Simulation summary

When full-Heusler MnCo2Al is calculated with WC, the computed energy band gap is 0.00 eV.

When CuScSe2 in I-42d is calculated with r²SCAN (remark: without LO-TO splitting), the maximum zone-center phonon frequency (no LO-TO splitting) is 285 cm⁻¹.